Within HSE06 on r2SCAN+rVV10 geometries, a rhombohedral-stacked MoSe2 bilayer in the AbA BcB configuration (vertical pressure Pz = 2 GPa, site labels in bottom-up order, uppercase anions) (remark: not checked against measurements) is found to have a splitting of the top two valence bands at K of 82 meV and a mean electrostatic potential at the upper layer's atoms minus the lower's of -70.2 mV.
Within DFT-PBEsol, ZrO2 in the tetragonal P42/nmc structure with Sr replacing 3.12% of the cations, charge-balanced by vacancies on 1.56% of the O sites (lattice-matched to the polar phase's (111) plane under +3% biaxial strain, own minimum-energy orientation, cation disorder from a single Zr31SrO63 SQS) (remark: not checked against measurements; the tetragonal cell is distorted, and is tetragonal only on average) is found to have a theoretical band gap (counting any defect levels) of 3.74 eV.
Within BEEF-vdW + harmonic transition-state theory on rescaled rev-vdW-DF2 geometries and vibrations, N out-diffusion at the Ir(111) surface (N coverage 1.7 nm⁻², lowest-energy subsurface site (depth ≤ 2.15 Å) → lowest-energy adsorption site) is found to have a log10 of the rate constant in s⁻¹ (200 °C) of 12.1, a log10 of the rate constant in s⁻¹ (300 °C) of 12.3 and a log10 of the rate constant in s⁻¹ (400 °C) of 12.4.
Within DFT-HSE06, orthorhombic HfP2 (space group Pnma, #62) (r²SCAN meta-GGA geometry, axes labelled c, a, b from longest to shortest) is found to have a ballistic conductance per area (across the (111) plane) of 0.117 ×10¹⁵ S/m².
The (10-11) surface of WAl5 (space group P6322) (outer planes as cut: Al/Al/Al/W at depths of 0.0/0.3/0.7/1.0 Å) was studied in RPBE//rev-vdW-DF2 (remark: not checked against measurements; the surface reconstructs far from this termination), where its work function equals 4.19 eV.
A surface W atom (bonded to 10 W, and to O of the adsorbate; level with the adsorbate-free surface's top heavy atom; one of 2 alike) beside reacted N2O (split into N2 (on W) and O (on W)) on clean W(110) (adsorbed at a surface density of 0.88 × 10¹⁴ per cm²) was studied in r2SCAN+rVV10 (remark: other products may be lower), where its shortest bond length W-W equals 2.65 Å, its longest bond length W-W equals 3.17 Å and its bond length W-O (to the adsorbate) equals 2.01 Å.
Within DFT-r2SCAN, an In atom (bonded to 5 O; 3.92 Å from the defect) at interstitial H (charge -1; as H on metal; nearest metals In at 2.0 Å, In at 2.1 Å, In at 2.3 Å, Zn at 2.8 Å and Ga at 3.4 Å) in amorphous In-Ga-Zn-O (In:Ga:Zn = 5:1:3) (remark: not checked against measurements; a learned potential made the glass; usually not the lowest form at this charge; without the cell's charged background, about 0.2 eV higher per unit of positive charge; with the core hole its sign may differ) is found to have an initial-state In 1s binding-energy shift (relative to its element's mean in the defect-free film) of 0.26 eV and an initial-state In 1s binding-energy shift (relative to the same atom without the defect) of 0.10 eV.
A C atom (in C3H9Si; bonded to 3 H and Si; one of 3 alike) of the adsorbed product of the step O-H* + SiMe3(NMe2) → O-SiMe3* + HNMe2 on OH/NH-terminated β-Si3N4(0001) with 6.0 OH nm⁻² and 6.0 NH nm⁻² (adsorbed at a surface density of 0.67 × 10¹⁴ per cm²) was studied in HSE06 ΔSCF on r2SCAN+rVV10 geometries (remark: not checked against measurements; the surface is metastable, as it has a lower form; the product may have lower forms), where its core-level C 1s binding-energy shift (relative to C bonded to 3 H and Si in gaseous SiMe3(NMe2)) equals -0.04 eV.
Within DFT-r2SCAN, an O atom (bonded to 2 Ga and 2 Zn; 2.67 Å from the defect) at interstitial H (charge -1; as a hydroxyl; nearest metals Ga at 2.4 Å, Ga at 2.6 Å, Zn at 2.9 Å, In at 2.9 Å and Zn at 3.0 Å) in InGaZnO4 in the amorphous state (remark: not checked against measurements; a learned potential made the glass; it may ionize in a larger cell; metals trap two of the electrons, and in HSE06 such forms are almost never as stable as charge +1; includes a lasting rearrangement of the glass; without the cell's charged background, about 0.2 eV higher per unit of positive charge; with the core hole its sign may differ) is found to have an initial-state O 1s binding-energy shift (relative to its element's mean in the defect-free film) of 0.05 eV and an initial-state O 1s binding-energy shift (relative to the same atom without the defect) of 0.15 eV.
W_i in α-Al2O3 (charge +1, spin 1/2, about Ci symmetry, nucleus: Al with 6 O at 1.83 to 1.98 Å, 3.68 Å from the atom with the most spin, mean of 2 alike) was studied in r2SCAN on HSE06 geometries, where its net spin on the atom (in its Voronoi cell) equals 0.002 electrons.
Within ωB97M-V//PBE0-D3(BJ), the gas-phase reaction AlCpCl2 → AlCl2 + Cp (remark: not checked against measurements) is found to have a reaction enthalpy at 298 K of 347.5 kJ/mol.
Within rev-vdW-DF2, the dissociation of adsorbed CH3C(O)NC into adsorbed CH2C(O)NC and H on Ni(111) (remark: this method missed its lab check) is found to have an activation barrier from the adsorbed reactant of 1.35 eV.
the O site occupied by H in a stack of amorphous SiO2 between two Mo(110) contacts with an extra 1.8 O per nm² (N = 8.9×10¹³ cm⁻², a-SiO2 site coordinated to 2 Si, 9.2 Å from the electrode's outermost plane at interface 1) was studied in DFT-r2SCAN (remark: one site in one model; includes a wider rearrangement of the stack; not checked against measurements), where its formation energy at the electrode's Fermi level (against H2 molecules and O2 molecules) equals 6.42 eV.
CH3C(O)O* + O* → CH2C(O)O* + OH* on Co(0001) was studied in RPBE//rev-vdW-DF2 (remark: not checked against measurements), where its reaction energy (each species adsorbed separately) equals 1.33 eV.
Within CCSD(T)//ωB97X-D3(BJ), gas-phase Mg(OH)2 fragmentation yielding Mg(OH) and OH (remark: not checked against measurements) is found to have a bond dissociation energy at 0 K of 4.74 eV.
Ta_Si in tetragonal GeSi3 (space group P-4m2, #115) (ordered alloy, 2g site coordinated by 2 Si and 2 Ge, mean distance 2.38 Å) was studied in DFT-r2SCAN (remark: may be far off, from a poor partition), where its Bader charge of the Ta atom (defect charge +1) equals 1.02 e, its Bader charge of the Ta atom (defect charge 0) equals 1.02 e and its Bader charge of the Ta atom (defect charge -1) equals 0.95 e.
Within ωB97M-V//ωB97X-D3(BJ), the F-loss channel forming LuF2⁻ in DEA to gaseous LuF3 (remark: not checked against measurements) is found to have a thermochemical threshold energy at 0 K of 5.02 eV.
Within r2SCAN+rVV10, Si-doped t-HfO2 (P42/nmc, 18.8% Si on cation sites) (fully relaxed, single Hf26Si6O64 SQS) (remark: not checked against measurements; the tetragonal cell is distorted, and is tetragonal only on average) is found to have a theoretical band gap (counting any defect levels) of 4.58 eV.
The reaction Ni* + Cl* + CH4(g) → Ni(CH3)* + HCl(g) at a top Ni atom (originally bonded to 5 Cl) on NiCl2(10-14) surface (surface unit cell of 1.44 nm²) was studied in HSE06-D3(BJ)//r2SCAN+rVV10 (remark: not checked against measurements; another spin state is close in energy), where its reaction energy of the ligand's uptake equals 2.54 eV.
Within DFT-r2SCAN, Ge (Fd-3m) with C on 3.12% of the Ge sites (1.4×10²¹ cm⁻³) (periodic array of neutral dopants, at the undoped r2SCAN lattice, site symmetry -43m) (remark: not checked against measurements) is found to have a mean nearest-neighbor distance of C of 2.118 Å, a displacement of C from the lattice site of 0.00 Å and a mean nearest-neighbor distance of the replaced atom in the undoped host of 2.458 Å.
the gas-phase reaction ZnH(NH2) → Zn + NH3 was studied in transition-state theory on ωB97M-V//PBE0-D3(BJ) (remark: not checked against measurements; spin-contaminated), where its log10 of the high-pressure rate constant in s⁻¹ (200 °C) equals -17.9, its log10 of the high-pressure rate constant in s⁻¹ (300 °C) equals -12.4 and its log10 of the high-pressure rate constant in s⁻¹ (400 °C) equals -8.6.
BMe3 adsorbed on amorphous HfO2 with 6.7 OH per nm² (molecular adsorption, coverage 0.84 nm⁻²) was studied in r2SCAN+rVV10 (remark: one small patch, and a learned potential made the glass), where its deformation energy of the surface equals 0.26 eV, its deformation energy of the adsorbate equals 0.86 eV, its interaction energy of the deformed adsorbate and surface equals -1.94 eV and its nonlocal dispersion term of the adsorption energy equals -0.33 eV.
Within r2SCAN on r2SCAN+rVV10 geometries, one triplet O2 molecule in Si2N2O in the amorphous state (min.-energy site, 1 cell, d(center–nearest atom) = 3.23 Å in pristine glass, min. contact d(O···O) = 3.07 Å) (remark: not checked against measurements; a learned potential made the glass; the search can miss sites where the gas takes an electron or reacts) is found to have a solution energy (from the free gas, negative if bound) of -0.11 eV.
a rutile TiO2 supercell (8 formula units) containing 2 oxygen vacancies and 2 Ba substituting for Ti (lowest-energy configuration in the search, zero-stress geometry, symmetry C2, a ≤ b along the parent rutile axes) was studied in r2SCAN+rVV10 (remark: not checked against measurements; the rutile cell is probably only metastable; the rutile cell is partly reconstructed; functionals give different space groups; undoped rutile TiO2 comes out much too soft; the structure is a saddle, not a minimum; includes local shifts around the defects), where its mean polar displacement of Ti along a equals 0.000 Å, its mean polar displacement of Ti along b equals 0.000 Å, its mean polar displacement of Ti along c equals 0.100 Å and its ionic polarization from formal charges equals 10.6 μC/cm².